DFT results

Task: estimate the r2SCAN+rVV10 result for the reaction O-H* + VOCl3 → O-VCl3(OH)* (addition across a double bond) on α-cristobalite SiO2(101) with 4.9 single silanols per nm² (1.63 nm² cell).
Answer: d_H-O (new bond, final state) 1.03 Å and d_V-O (new bond, final state) 1.73 Å